DFT results

## a free-standing (-101) film of 6 cation layers cut from monoclinic (P21/c) HfO2, bare
r2SCAN+rVV10 results
remark: not checked against measurements; the k-mesh can miss a band edge
ionisation energy (mean of both faces): 6.79 eV
E$_{vac}$ − E$_{CBM}$ averaged over both faces: 2.00 eV
theoretical energy gap (counting any surface states): 4.79 eV

## gas-phase formation of WO(NH$_2$NH)F$_3$ and HF from WOF$_4$ and N$_2$H$_4$ by protonolysis
transition-state theory with Eckart tunneling on r2SCAN-D4//ωB97X-D3(BJ) results
remark: the same calculation in ωB97M-V missed its lab check on rates
log10 k$_{HPL}$ at 100 °C (k in cm³/molecule/s): -14.6
log10 k$_{HPL}$ at 200 °C (k in cm³/molecule/s): -14.6
log10 k$_{HPL}$ at 300 °C (k in cm³/molecule/s): -14.6
log10 k$_{HPL}$ at 400 °C (k in cm³/molecule/s): -14.6

## gas-phase reaction Si(SiCl3)(NMe2)3 → Si(NMe2)3 + SiCl3
a collision-limit estimate on PBE0-D3(BJ) results
remark: not checked against measurements
upper bound on log10(k∞/s⁻¹) at 200 °C: -17.3
upper bound on log10(k∞/s⁻¹) at 300 °C: -10.7
upper bound on log10(k∞/s⁻¹) at 400 °C: -6.1

## F interstitial in amorphous In-Ga-Zn-O (In:Ga:Zn = 2:1:1), charge state -1, fluoride ion, F–In bond lengths 2.26, 2.44 and 2.47 Å
r2SCAN results
remark: a learned potential made the glass
largest harmonic vibrational wavenumber with only the defect atoms free to move: 288 1/cm
q$_{Bader}$ of that F: -0.82 e

## a single Ru adatom on one layer of pseudomorphic Pt on Ir(111)
transition-state theory on r2SCAN+rVV10 results
remark: not checked against measurements; the added element's arrangement is assumed; only a scale, as the barrier is under 3 kT
Γ$_{hop}$ per path in the easiest direction at 400 °C: 1.4e+11 s⁻¹

## gas-phase reaction WOI3 → WOI2 + I
a collision-limit estimate on r2SCAN-D4//PBE0-D3(BJ) with Lindemann falloff results
remark: not checked against measurements
log₁₀ k$_{ub}$ (s⁻¹), upper bound at T = 300 °C and p(N$_2$) = 100 Pa: -7.6

## cubic BAs (space group F-43m), F on As's site, neutral, F relaxed off the site
HSE06 (partly with r2SCAN force constants) + T-matrix and Boltzmann transport results
remark: the same calculation in r2SCAN missed its lab check; from a small supercell, whose images affect the defect strongly
k$_L$ (300 K, defect conc. 1e17 cm⁻³): 1560 W/(m·K)
lattice thermal conductivity (LTC) with 1 × 10^18 defects/cm^3 at room temperature: 1170 W/(m·K)
κ$_{lat}$(300 K) at a defect concentration of 1×10¹⁹ cm⁻³: 395 W/(m·K)
k$_{ph}$ (300 K, defect conc. 1e20 cm⁻³): 99.7 W/(m·K)

## Al–O bond cleavage by NH$_3$ in the aluminum silicate cluster model Al(OH)$_2$(H$_2$O)-OSi(OH)$_3$ in aqueous solution, 1 M etchant, 3 more waters treated explicitly, bond from the metal to the incoming group forms first
LC-ωPBE-D3(BJ)/SMD//B3LYP-D4 results
remark: this method missed its lab check; includes the metal's uptake of water; the metal may hold too few waters; forms with a further bridge, which can be much lower, were left out
relative Gibbs energy of the post-reaction complex (25 °C, separated reactants as zero): 4.6 kJ/mol

## electron-induced heterolytic cleavage MoCl$_3$Br → MoCl$_2$Br⁺ + Cl⁻ in the gas phase
ωB97M-V//ωB97X-D3(BJ) results
remark: not checked against measurements
thermodynamic threshold (T = 0 K): 8.73 eV

## low quartz (SiO$_2$), nitrogen–aluminum defect pair (N$_{O}$–Al$_{Si}$), charge +1, spin 1/2, about C1 symmetry, nucleus: N with 1 O at 1.34 Å, 1 Si at 1.82 Å and 1 Al at 1.92 Å, part of the defect and with the most spin
DD-PBE0 on HSE06 geometries results
remark: the sign means little, as η is near 1
¹⁴N quadrupole coupling constant e²qQ/h: -5.43 MHz

## pair of neutral Rh atoms in vacuum, putative electronic ground state
scalar-relativistic r2SCAN results
HOMO energy at 1.4 Å: -4.11 eV
HOMO energy at 1.5 Å: -3.52 eV
HOMO energy at 1.6 Å: -4.00 eV
HOMO energy at 1.8 Å: -4.72 eV
HOMO energy at 2 Å: -4.98 eV
HOMO energy at 2.2 Å: -4.90 eV

## (2×2)-O/Ru(0001) with 1/4 ML of O at hcp sites, reaction H2 → H* + H* (with one H going to the surface's O), 1.01 nm² surface unit cell
RPBE//r2SCAN+rVV10 results
remark: r2SCAN+rVV10 missed its lab check on barriers
E$_a$ from the adsorbed state: 1.18 eV
apparent activation energy relative to the separated reactants: 0.93 eV

## SiCl* + H* → HCl* + Si* on the silicon-terminated (10-12) surface of TaSi$_2$
rev-vdW-DF2 results
remark: this method missed its lab check
activation energy E$_a$ (reference: reactants adsorbed separately): 1.78 eV

## tetragonal LuB$_4$ (space group P4/mbm, No. 127), crystal structure from r2SCAN
r2SCAN + Boltzmann transport with a constant mean free path results
remark: this method missed its lab check; the bands' parts of the mean Hall coefficient nearly cancel, so unequal scattering could change even its sign; so anisotropic that a polycrystal's value can lie far from the mean
low-field Hall coefficient R$_0$ for H ∥ a at T = 295 K: -1.64 ×10⁻¹⁰ m³/C
ordinary Hall coefficient R$_0$ in the low-field limit (T = 295 K, H ∥ c, negative for electrons): -11.2 ×10⁻¹⁰ m³/C
directional mean of the ordinary Hall coefficient for ω$_{cτ}$ ≪ 1 at 295 K (R$_H$ < 0 for electrons): -4.83 ×10⁻¹⁰ m³/C

## free-standing 2H-MoTe$_2$ monolayer with an Fe interstitial inside the layer
rev-vdW-DF2 results
lowest-energy charge state for a mid-gap Fermi level: 0.00 e

## reaction H2* + Br* → HBr* + H* on Si-terminated C49-TiSi2(021) (axes a < c < b)
rev-vdW-DF2 results
remark: this method missed its lab check
activation energy E$_a$ (reference: reactants adsorbed separately): 1.41 eV

## pair of neutral Mg atoms in vacuum, lowest-energy state found, with respect to the isolated atoms
scalar-relativistic MP2 results
remark: not checked against measurements
pair potential V(r) at r = 0.8 Å: 98.28 eV
pair potential V(r) at r = 0.9 Å: 61.75 eV
pair potential V(r) at r = 1 Å: 40.78 eV
pair potential V(r) at r = 1.1 Å: 28.41 eV
pair potential V(r) at r = 1.2 Å: 20.82 eV
pair potential V(r) at r = 1.3 Å: 15.93 eV

## pristine molybdenum (110) substrate, surface Mo atom (bonded to 10 Mo, and to Cl and Ti of the adsorbate; level with the adsorbate-free surface's top heavy atom; one of 4 alike) beside reacted TiCl4 (split into Cl2Ti (on Mo) and 2 × Cl (on Mo)), coverage 0.89 × 10¹⁴ cm⁻²
r2SCAN+rVV10 results
remark: other products may be lower
Mo-Mo bond length (min): 2.68 Å
length of the longest molybdenum–molybdenum bond: 3.16 Å
Mo–Cl bond length to the adsorbate: 2.59 Å
Mo–Ti bond length to the adsorbate: 2.60 Å

## monoclinic ZrO2 (space group P21/c), Si on Zr's site next to interstitial H, charge -1, atom: O with 1 Si at 1.63 Å and 2 Zr at 2.12 to 2.22 Å, 1.6 Å from the defect
PBEsol ΔSCF on r2SCAN geometries results
remark: such values missed their lab check
O 1s core-level shift relative to the same site in the perfect crystal: 0.88 eV
O 1s core-level shift with respect to the site-averaged pristine bulk value: 0.65 eV

## CFClI⁻(g) → CFI⁻(g) + Cl(g)
ωB97M-V//ωB97X-D3(BJ) results
remark: not checked against measurements
0 K dissociation energy: 3.44 eV

## halite-structured Al$_{0.67}$Sc$_{0.33}$N with a cation-site Zn occupancy of 18.8% and compensating nitrogen vacancies making up 6.25% of the N sublattice, fully relaxed Al$_{23}$Sc$_{16}$Zn$_9$N$_{45}$ supercell, one special quasi-random structure
r2SCAN+rVV10 results
remark: not checked against measurements
a-axis lattice parameter: 4.268 Å

## cubic Ni$_3$Al (space group Pm-3m, No. 221), F bound to the Ni vacancy, F neighboring 1 Al and 2 Ni, vacancy creation included, reference states: F$_2$(g) for added F, elemental nickel for removed Ni
RPBE on rescaled r2SCAN geometries results
remark: not checked against measurements; run without spin, though r2SCAN would give the crystal moments
solution energy without ZPE correction: 0.24 eV
energy of solution corrected for zero-point vibrations using r2SCAN frequencies: 0.25 eV

## Ga-Zn-O in the amorphous phase (Ga:Zn at. ratio 1:2), Zn atom (bonded to 4 O; 2.42 Å from the defect) at interstitial H (charge +1; as a hydroxyl; nearest metals Ga at 2.4 Å, Zn at 2.4 Å, Zn at 2.4 Å, Zn at 2.7 Å and Zn at 2.9 Å)
r2SCAN results
remark: not checked against measurements; a learned potential made the glass; includes a lasting rearrangement of the glass; without the cell's charged background, about 0.2 eV higher per unit of positive charge; with the core hole its sign may differ
initial-state zinc 1s core-electron binding energy minus its mean value in the film without defects: 0.21 eV
initial-state chemical shift of the Zn 1s XPS binding energy from the same atom's defect-free value: 0.21 eV

## a-Si$_3$N$_4$ slab terminated by NH$_2$ (4.3 nm⁻²) and NH (4.3 nm⁻²), reaction [CH3O3S]* + HfCp(NMe2)3 → NMe2* + [CH3O3S]Hf(C5H5)(NMe2)2 (HfCp(NMe2)3 = (cyclopentadienyl)tris(dimethylamido)hafnium) at a full inhibitor layer of methanesulfonic acid (bound by MeSO3H + NH2* → CH3SO3* + NH3; 3.4 per nm²), less one molecule per cell,, 1.16 nm² surface unit cell
r2SCAN+rVV10 results
remark: not checked against measurements; a higher saddle may lie on the way; an unconfirmed saddle; its edge-sharing tetrahedra may be unusually reactive; one patch of a glass that a learned potential made; the slab has a lower form
apparent activation energy relative to the separated reactants: 2.24 eV
E$_a$ from the adsorbed state: 3.20 eV

## PbCl⁻ + Cl dissociation channel of electron attachment to an isolated PbCl$_2$ molecule
r2SCAN-D4//ωB97X-D3(BJ) results
remark: not checked against measurements
thermodynamic threshold (T = 0 K): 2.14 eV

## HfN (space group Fm-3m), Co migration by the vacancy mechanism, on Hf's site, paired with a vacancy of Hf
RPBE on r2SCAN geometries results
remark: not checked against measurements
solute–vacancy binding energy (positive = attractive): 0.07 eV

## BPSG dielectric containing three boron and two phosphorus atoms per 14 silicon atoms (represented by Si$_{28}$B$_6$P$_4$O$_{75}$), reaction P-O + H2 → P-H + H-O of one molecule with one P-O bond, single typical bond, r = 1.56 Å, nearest neighbors 4 O for the attacked P and 1 P + 1 Si for the leaving O, θ = 147° at that O, molecule alongside but not yet reacted
r2SCAN+rVV10 results
remark: the glass is a bond-switching model
interatomic distance from the attacked P center to the leaving-group O: 1.56 Å
interatomic distance from the attacked P center to the attacking H of the reacting molecule: 3.88 Å
distance between the attacking H of the molecule and the transferred H: 0.75 Å
interatomic distance between the departing O and the migrating H: 4.93 Å

## amorphous TiO$_2$ with 4.1 OH per 100 Å² of surface, reaction [C2H5O]* + Ru(tmm)(CO)3 → [C2H5O]Ru(tmm)(CO)2* + CO (Ru(tmm)(CO)3 = tricarbonyl(trimethylenemethane)ruthenium) at a full inhibitor layer of ethanol (bound by EtOH + OH* → C2H5O* + H2O; 4.1 per nm²), 1.46 nm² surface unit cell
HSE06-D3(BJ)//r2SCAN+rVV10 results
remark: not checked against measurements; an unconfirmed saddle; one patch of a glass that a learned potential made
apparent activation energy relative to the separated reactants: 0.96 eV
E$_a$ from the adsorbed state: 1.73 eV

## amorphous SiOCN with 11 at.% H (Si$_{40}$O$_{40}$N$_{18}$C$_{10}$H$_{14}$ model), reaction Si-C + HF → Si-F + H-C of one molecule with one Si-C bond, at one 1.88 Å bond picked as typical, with the attacked Si bonded to 2 O, 1 N and 1 C, and the leaving C to 2 H and 2 Si at angles of 106°, 106° and 129° to the bond, at the transition state
r2SCAN+rVV10 results
remark: the glass is a bond-switching model
Bader charge on the attacked Si atom: 3.12 e
QTAIM charge of the leaving C atom: -1.36 e
net atomic charge of the molecule's F from Bader analysis: -0.79 e
Bader charge on the transferred H atom: 0.46 e

## one extra H2O molecule (intact or dissociated into two OH groups) in low-density a-InGaZnO$_4$ (5.53 g/cm³), charge 0, as two hydroxyls, with O bonded to Ga at 1.97 Å, Zn at 2.01 Å, and O bonded to Ga at 1.90 Å, Ga at 1.91 Å
r2SCAN results
remark: a learned potential made the glass
largest harmonic vibrational wavenumber with only the defect atoms free to move: 3693 1/cm
avg. Bader charge per atom of that O: -1.27 e

## isolated neutral Co–Hf atom pair, lowest state identified, atoms colliding head-on, vs. initial relative kinetic energy
scalar-relativistic MP2 results
remark: not checked against measurements; lacks spin-orbit coupling, which matters here; less sure, as one determinant describes the pair poorly; far from CCSD(T), as second order isn't enough
distance of closest approach at 30 eV: 1.224 Å

## gas-phase reaction [GeBr2]2 → 2 GeBr2
ωB97M-V//PBE0-D3(BJ) results
remark: not checked against measurements
298 K dissociation enthalpy: 77.5 kJ/mol
reaction Gibbs free energy at 298 K and 1 bar: 26 kJ/mol
reaction Gibbs free energy at 500 K and 1 bar: -11 kJ/mol
reaction Gibbs free energy at 700 K and 1 bar: -49 kJ/mol